According to HSE06, ZnZr$_2$La (space group P4/mmm, tetragonal) (remark: doubtful: it includes the strain energy of another functional's geometry) has an energy of formation of 0.01 eV/atom.
According to BEEF-vdW, GaNi$_4$Hf (space group Cmmm, orthorhombic) has an energy of formation of -0.40 eV/atom.
At the PBEsol level, Na2AgAuSe2 (space group P-6m2) shows an energy of formation of -0.54 eV/atom.
At the LDA level, WInO4 (space group Cmmm) shows an energy of formation of -2.15 eV/atom.
At the PBEsol level, CuMg$_2$Sr (space group R3m, rhombohedral) shows an energy of formation of 0.02 eV/atom.
At the PBEsol level, W$_3$NbTa$_2$C$_3$ (space group P3m1, trigonal) shows an energy of formation of -0.38 eV/atom.
According to SevenNet-l3i5 (machine-learned potential), Mg$_3$LiSc$_8$ (space group Cm, monoclinic) has an energy of formation of 0.00 eV/atom.
At the TPSS level, SnHgAu$_2$Te$_4$ (space group I-42m, tetragonal) (remark: doubtful: it includes the strain energy of another functional's geometry) shows an energy of formation of -0.04 eV/atom.
At the RPA@r²SCAN level, TaIr (space group Cmcm) shows an energy of formation of -0.61 eV/atom.
According to PBEsol, CuTl$_2$SbS$_4$ (space group I-42m, tetragonal) has an energy of formation of -0.13 eV/atom.
At the BEEF-vdW level, ZnNaRbS$_2$ (space group C2/c, monoclinic) shows an energy of formation of -1.10 eV/atom.
At the PBEsol level, Li$_5$RbH$_4$At$_2$ (space group C222, orthorhombic) shows an energy of formation of -0.54 eV/atom.
At the rSCAN level, CrW$_2$Si$_2$C$_5$ (space group P3m1, trigonal) (remark: doubtful: it includes the strain energy of another functional's geometry) shows an energy of formation of 0.27 eV/atom.
According to PET-OMat-S (machine-learned potential), CdAgLaAs$_2$ (space group P3m1, trigonal) has an energy of formation of -0.69 eV/atom.
According to HSE06, Ag2CuSbTe4 (space group I-42m) (remark: doubtful: it includes the strain energy of another functional's geometry) has an energy of formation of -0.10 eV/atom.
According to LDA, GaIn$_2$Y$_6$P$_3$ (space group C2/m, monoclinic) (remark: doubtful: it includes the strain energy of another functional's geometry) has an energy of formation of -1.07 eV/atom.